Calculated properties

| formula | symmetry | method | formation energy [eV/atom] | experiment |
|---|---|---|---|---|
| orthorhombic CaHf3N5 | Cmcm, orthorhombic | r2SCAN | -1.64 | - |
| monoclinic HfZr2Cl6 | Cm, monoclinic | r2SCAN+rVV10 | -1.99 | - |
| tetragonal LiSi2BO6 | I-42d, tetragonal | r2SCAN | -2.77 | - |
| orthorhombic Al2O3 (aluminium oxide) | Pna2_1, orthorhombic | r2SCAN | -3.28 | formation enthalpy -397 kcal/mol, or -3.44 eV/atom (κ, 298 K) |